r2SCAN run on HfO2/Si(001) interface with As substituting the Si of a dangling bond backed by two Si and one O, 0.5 Å inside the Si from interface 1, where its top (001) surface meets HfO2 (remark: one site in one model; not checked against measurements) finished: passivation reaction energy (negative if exothermic) exchanging atoms with grey As and Si (Fermi level at mid-gap of Si) = -0.10 eV